First-principles data

Task: estimate the TASK result for an O vacancy with 2 F atoms added near the interface between amorphous Al2O3 and β-Ga2O3(-201) (1.1 Å from interface 1 on the β-Ga2O3 side) (remark: one site in one model; includes a wider rearrangement of the stack; involves a charge at which the stack's own anions bond to each other; the same calculation in HSE06 missed its lab check).
Answer: Fermi-level position of the +2/0 charge-state crossover above the β-Ga2O3 VBM 1.23 eV

Q: What does HSE06 give for an O vacancy with added 2 H near the interface of amorphous SiO2 on β-Ga2O3(-201) (1.0 Å into the β-Ga2O3 from interface 1) (remark: one site in one model; a metastable level; the passivant doesn't stay bonded at the defect; the defect moves or rebonds away from this site; its depth differs with its charge; this method missed its lab check)?
A: The Fermi-level position of the +3/+2 charge-state crossover above the β-Ga2O3 VBM is 1.55 eV.